DFT results

compound & space group & method & cell volume per atom [Å^3/atom] \\
\hline
SrIn$_4$Sn$_4$ & P4$_2$/nmc & r2SCAN & 29.7 \\
Pa$_6$CBr$_{15}$ & Im-3m & r2SCAN+rVV10 & 30.6 \\
Rb$_2$Zn$_2$OS$_2$ & C2/m & r2SCAN & 22.0 \\
K2CdI2Br2 & Ama2 & r2SCAN+rVV10 & 37.2 \\
K$_6$RaBr$_8$ & Fm-3m & r2SCAN+rVV10 & 38.2 \\
CaRhZnSi2 & I-4m2 & r2SCAN & 16.9 \\
Hf3TaC4 & Cmmm & r2SCAN & 12.1 \\
TiTaMo$_2$ & Fm-3m & r2SCAN & 16.2 \\
La$_2$ZnGe$_3$ & Pmm2 & r2SCAN & 23.3 \\
Y$_2$SiSe & R-3m & r2SCAN & 24.9 \\
Ti$_7$Ga$_2$ & P-3m1 & r2SCAN & 16.5 \\
ScMg$_2$Pt & Cmcm & r2SCAN & 20.0 \\
Cs3U3SnS8 & R-3m & r2SCAN+rVV10 & 31.4 \\
Mg$_{12}$In$_3$Ga & P4/mmm & r2SCAN & 21.7 \\
Cs$_2$KInCl$_5$ & Cmc2$_1$ & r2SCAN+rVV10 & 32.8 \\
NbNiTeSe & Pmna & r2SCAN+rVV10 & 21.0 \\